{"compound": "Fe4GeSi3", "space_group": "R3", "method": "DFT-PBE", "remark": "doubtful: the gap is so narrow that the bands may be crossed or inverted", "calculated band gap [eV]": 0.12}
{"compound": "LuIn3", "space_group": "Pm-3m", "method": "WC", "near-Fermi-level density of states (DOS, window half-width ≈ 0.2 eV) [states/eV per atom]": 0.414}
{"compound": "Ag2SeP", "space_group": "R-3m", "system": "at 2.5 GPa", "method": "DFT-PBEsol", "volume change [%]": -2.335}
{"compound": "Sr2HfTiO6", "space_group": "P4/m", "system": "-1.5% uniaxial strain along [001]", "method": "SevenNet-0 (machine-learned potential)", "E_strained − E_unstrained [meV/atom]": 2.615, "uniaxial stress (+ tensile, − compressive) [GPa]": -4.300}
{"compound": "ordered Sc0.5In0.5N", "space_group": "Pna21", "method": "DFT-r2SCAN", "me* [m_0]": 0.48}
{"compound": "ordered Cd0.5Zn0.5S", "space_group": "P3m1", "method": "DFT (LDA)", "me* [m_0]": 0.14}
{"compound": "AuSbAsCl", "space_group": "P3m1", "system": "at 6 GPa", "method": "PBE+D3(BJ)", "near-Fermi-level density of states (DOS, window half-width ≈ 0.4 eV) [states/eV per atom]": 0.399}
{"compound": "Sr3HfTiO7", "space_group": "I4mm", "system": "+1.2% uniaxial strain along [100]", "method": "DFT-PBEsol", "E_strained − E_unstrained [meV/atom]": 1.501, "uniaxial stress (+ tensile, − compressive) [GPa]": 3.086}
{"compound": "D023 HfAl3", "space_group": "I4/mmm", "system": "+2% uniaxial strain along [001]", "method": "DFT-PBEsol", "near-Fermi-level density of states (DOS, window half-width ≈ 0.2 eV) [states/eV per atom]": 0.265, "E_strained − E_unstrained [meV/atom]": 3.799, "uniaxial stress (+ tensile, − compressive) [GPa]": 3.822}
{"compound": "AlBSb2", "system": "2D slab", "method": "HSE06@PBE", "calculated direct band gap [eV]": 1.507}
{"compound": "ordered InSb0.25As0.75", "space_group": "P3m1", "method": "DFT-PBEsol", "mean NN distance [angstrom]": 2.654, "lattice parameter a [angstrom]": 4.361, "c-axis lattice parameter [angstrom]": 14.36, "⟨dNN⟩ (In site, 4-fold coordination) [angstrom]": 2.679}
{"compound": "ordered Ga0.5Al0.5P", "space_group": "P-4m2", "method": "PET-MAD-S 1.6 (machine-learned potential)", "lowest optical-branch frequency at the BZ center (negative for an imaginary mode) [1/cm]": 125.4}